Computed values

LAK run on hexagonal GaCrP in P-62m, hexagonal finished: theoretical electronic band gap = 0.0 eV
AM05 run on orthorhombic TaNb3AsP3 in Pmm2, orthorhombic, -0.75% uniaxial strain parallel to [100] finished: theoretical electronic band gap = 0.0 eV
GW (G₀W₀@PBE) run on tetragonal Hf3ZrO8 in P4/mmm, tetragonal finished: theoretical electronic band gap = 5.0 eV
GW (G₀W₀@PBE) run on rhombohedral MgB2TiO6 in R-3, rhombohedral finished: theoretical electronic band gap = 5.1 eV